Calculations on the neutral phosphorus vacancy in Sc4PS4 [#87] (36-atom cell, from the pure elements) with r²SCAN+rVV10 yield an E_f of 3.2 eV.
Calculations on the (010) cation-ordered orthorhombic ZnTiN2 surface (6.5 Å film) with r²SCAN+rVV10 yield a computed direct band gap of 2.314 eV.
With HSEsol, we obtain for a sheet of MgCd2Cl6 [C2/m] (2 layers) an electron affinity of 3.6 eV.
Calculations on Ca2Pd6Si [R-3m] with PET-OMat-S (machine-learned potential) (remark: doubtful) yield a heat of formation of -0.8 eV atom⁻¹.